First-principles data

VMo3S7Se [No. 156], on the lattice of TaMo3S7Se by DFT-LDA => magnetic moment 0.05 Bohr magnetons per atom
K2MnFeC6N6 [No. 225] by DFT (PBEsol) => magnetic moment 0.06 Bohr magnetons per atom